We ran LAK ΔSCF on r2SCAN geometries on a Hf atom (bonded to 5 O at 2.05 to 2.32 Å, 1 Al at 2.76 Å and 1 Ti at 2.84 Å; 1.8 Å into the amorphous HfO2 from the electrode's outer plane) in a stack of amorphous HfO2 between Ti3AlC(001) electrodes (remark: atoms' shifts narrowly missed their lab check; one small model of the interface; the stack's own moments are left out; a final state screened by an electron from the metal, up to 1 eV under the poorly screened one; the oxide's binding energies are probably too high) and found that its E$_B$^F(Hf 4f, solid) − E$_B$^V(Hf 4f, HfF$_4$ gas) is -9.97 eV.
We ran r2SCAN ΔSCF on a Hf atom (bonded to 6 O at 2.00 to 2.29 Å; 2.5 Å into the monoclinic HfO2(001) from the electrode's outer plane) in a stack of TiN(111)–monoclinic HfO$_2$(001)–TiN(111) sandwich structure (remark: atoms' shifts narrowly missed their lab check; one small model of the interface; the oxide's binding energies are probably too high) and found that its E$_B$^F(Hf 4f, solid) − E$_B$^V(Hf 4f, HfF$_4$ gas) is -8.90 eV.
We ran PBEsol ΔSCF on r2SCAN geometries on a Hf atom (bonded to 6 O at 1.99 to 2.28 Å; 3.2 Å into the monoclinic HfO2(010) from the electrode's outer plane) in a stack of monoclinic HfO2(010) between Pt(111) electrodes (remark: atoms' shifts narrowly missed their lab check; one small model of the interface; the oxide's binding energies are probably too high) and found that its E$_B$^F(Hf 4f, solid) − E$_B$^V(Hf 4f, HfF$_4$ gas) is -9.61 eV.
When a Hf atom (bonded to 7 O at 2.02 to 2.22 Å; 3.3 Å into the monoclinic HfO2(010) from the electrode's outer plane) in a stack of m-HfO$_2$(010) between two W(110) contacts (5.6 extra O/nm²) is calculated with PBEsol ΔSCF on r2SCAN geometries (remark: atoms' shifts narrowly missed their lab check; one small model of the interface; a final state screened by an electron from the metal, up to 1 eV under the poorly screened one; the oxide's binding energies are probably too high), the E$_B$^F(Hf 4f, solid) − E$_B$^V(Hf 4f, HfF$_4$ gas) is -8.80 eV.
When a Hf atom (bonded to 6 O at 2.01 to 2.23 Å; 3.1 Å into the amorphous HfO2 from the electrode's outer plane) in a stack of Ru(0001)/a-HfO$_2$/Ru(0001) is calculated with LAK ΔSCF on r2SCAN geometries (remark: atoms' shifts narrowly missed their lab check; one small model of the interface; the stack has a lower, rebuilt form; the oxide's binding energies are probably too high), the E$_B$^F(Hf 4f, solid) − E$_B$^V(Hf 4f, HfF$_4$ gas) is -8.90 eV.
When a Hf atom (bonded to 6 O at 2.07 to 2.45 Å and 1 C at 2.12 Å; bonded to the added C; 2.8 Å into the orthorhombic Hf0.5Zr0.5O2 from the electrode's outer plane that the polarization points towards) at interstitial C (1.4 Å outside the electrode's outer plane that the polarization points towards) in a stack of o-phase Hf$_{0.5}$Zr$_{0.5}$O$_2$ MIM stack (TiN(111) electrodes, O excess of 5.6 atoms nm⁻²) is calculated with PBEsol ΔSCF on r2SCAN geometries (remark: atoms' shifts narrowly missed their lab check; one small model of the interface; the oxide has a head-to-head domain wall; includes a wider rearrangement of the stack; a final state screened by an electron from the metal, up to 1 eV under the poorly screened one; the oxide's binding energies are probably too high), the E$_B$^F(Hf 4f, solid) − E$_B$^V(Hf 4f, HfF$_4$ gas) is -8.92 eV.
We ran r2SCAN ΔSCF on a Hf atom (bonded to 6 O at 2.03 to 2.33 Å; 2.9 Å into the monoclinic HfO2(010) from the electrode's outer plane) in a stack of monoclinic HfO2(010) between Mo(110) electrodes (remark: atoms' shifts narrowly missed their lab check; one small model of the interface; a final state screened by an electron from the metal, up to 1 eV under the poorly screened one; the oxide's binding energies are probably too high) and found that its E$_B$^F(Hf 4f, solid) − E$_B$^V(Hf 4f, HfF$_4$ gas) is -9.02 eV.
We ran LAK ΔSCF on r2SCAN geometries on a Hf atom (bonded to 7 O at 2.01 to 2.71 Å and 1 N at 2.63 Å; 2.8 Å into the amorphous HfO2 from the electrode's outer plane) in a stack of TaN(001)/a-HfO$_2$/TaN(001) MIM structure (remark: atoms' shifts narrowly missed their lab check; one small model of the interface; a final state screened by an electron from the metal, up to 1 eV under the poorly screened one; the oxide's binding energies are probably too high) and found that its E$_B$^F(Hf 4f, solid) − E$_B$^V(Hf 4f, HfF$_4$ gas) is -7.56 eV.